* NH2/NH-terminated amorphous Si3N4 (4.3 NH2/nm², 4.3 NH/nm²), (1-ethyl-1,4-cyclohexadiene)(ethylbenzene)ruthenium adsorbed on a full inhibitor layer of acetylacetone (enol) (bound by Hacac + NH2* → C5H7O2* + NH3; 3.4 per nm²), slab cell with a surface area of 1.16 nm²: transition-state theory on HSE06-D3(BJ)//r2SCAN+rVV10 (remark: not checked against measurements; crowded by its periodic images; one patch of a glass that a learned potential made; the slab has a lower form; with estimated vibrations) activation energy of non-dissociative desorption at 250 °C (Arrhenius) 0.82 eV, log10 k_des (k_des in s⁻¹) for desorption of the intact molecule at 150 °C 9.3, log10 k_des (k_des in s⁻¹) for desorption of the intact molecule at 250 °C 11.2, log10 k_des (k_des in s⁻¹) for desorption of the intact molecule at 350 °C 12.5
* methylated amorphous SiO2 with 2.8 Si-CH3/nm² and 1.4 OH/nm² (model of SiOCH), butyl(dimethylamino)dimethylsilane adsorbed, slab cell with a surface area of 1.45 nm²: transition-state theory on optB88-vdW//r2SCAN+rVV10 (remark: not checked against measurements; one patch of a glass that a learned potential made; the slab may have a lower form) activation energy of non-dissociative desorption at 250 °C (Arrhenius) 1.23 eV, log10 k_des (k_des in s⁻¹) for desorption of the intact molecule at 150 °C 4.5, log10 k_des (k_des in s⁻¹) for desorption of the intact molecule at 250 °C 7.4, log10 k_des (k_des in s⁻¹) for desorption of the intact molecule at 350 °C 9.2, log10 k_des (k_des in s⁻¹) for desorption of the intact molecule at 450 °C 10.6
* amorphous Al2O3 with 7.2 OH per nm², CF3COOH adsorbed, 1.11 nm² cell: transition-state theory on HSE06-D3(BJ)//r2SCAN+rVV10 (remark: not checked against measurements; one patch of a glass that a learned potential made; the slab has a lower form) activation energy of non-dissociative desorption at 250 °C (Arrhenius) 1.24 eV, log10 k_des (k_des in s⁻¹) for desorption of the intact molecule at 150 °C 3.5, log10 k_des (k_des in s⁻¹) for desorption of the intact molecule at 250 °C 6.3, log10 k_des (k_des in s⁻¹) for desorption of the intact molecule at 350 °C 8.2, log10 k_des (k_des in s⁻¹) for desorption of the intact molecule at 450 °C 9.6
* clean (110) surface of tungsten, (cyclopentadienyl)tris(dimethylamido)hafnium adsorbed on a full inhibitor layer of trimethoxy(phenyl)silane (bound by SiPh(OMe)3 → SiC9H13O3* + ½ H2; 1.3 per nm²), slab cell with a surface area of 1.48 nm²: transition-state theory on rev-vdW-DF2//r2SCAN+rVV10 (remark: not checked against measurements; with estimated vibrations) activation energy of non-dissociative desorption at 250 °C (Arrhenius) 0.92 eV, log10 k_des (k_des in s⁻¹) for desorption of the intact molecule at 150 °C 8.1, log10 k_des (k_des in s⁻¹) for desorption of the intact molecule at 250 °C 10.3, log10 k_des (k_des in s⁻¹) for desorption of the intact molecule at 350 °C 11.7
* clean (0001) surface of ruthenium, tris(dimethylamino)silane adsorbed, slab cell with a surface area of 1.01 nm²: transition-state theory on optB88-vdW//r2SCAN+rVV10 (remark: not checked against measurements) activation energy of non-dissociative desorption at 250 °C (Arrhenius) 1.52 eV, log10 k_des (k_des in s⁻¹) for desorption of the intact molecule at 150 °C 3.5, log10 k_des (k_des in s⁻¹) for desorption of the intact molecule at 250 °C 7.0, log10 k_des (k_des in s⁻¹) for desorption of the intact molecule at 350 °C 9.3, log10 k_des (k_des in s⁻¹) for desorption of the intact molecule at 450 °C 11.0
* a-HfO2 with 6.7 F/nm², aniline adsorbed, slab cell with a surface area of 1.19 nm²: transition-state theory on optB88-vdW//r2SCAN+rVV10 (remark: not checked against measurements; includes a rearrangement of the surface; one patch of a glass that a learned potential made; the slab has a lower form) activation energy of non-dissociative desorption at 250 °C (Arrhenius) 1.37 eV, log10 k_des (k_des in s⁻¹) for desorption of the intact molecule at 150 °C 1.2, log10 k_des (k_des in s⁻¹) for desorption of the intact molecule at 250 °C 4.3, log10 k_des (k_des in s⁻¹) for desorption of the intact molecule at 350 °C 6.4, log10 k_des (k_des in s⁻¹) for desorption of the intact molecule at 450 °C 7.9
* clean (111) surface of copper, tetrakis(dimethylamido)hafnium adsorbed on a full inhibitor layer of trichloro(propyl)silane (bound by Si(nPr)Cl3 → SiC3H7Cl2* + Cl*; 2.0 per nm²), less one molecule per cell,, slab cell with a surface area of 1.48 nm²: transition-state theory on rev-vdW-DF2//r2SCAN+rVV10 (remark: not checked against measurements; with estimated vibrations) activation energy of non-dissociative desorption at 250 °C (Arrhenius) 1.00 eV, log10 k_des (k_des in s⁻¹) for desorption of the intact molecule at 150 °C 7.2, log10 k_des (k_des in s⁻¹) for desorption of the intact molecule at 250 °C 9.5, log10 k_des (k_des in s⁻¹) for desorption of the intact molecule at 350 °C 11.0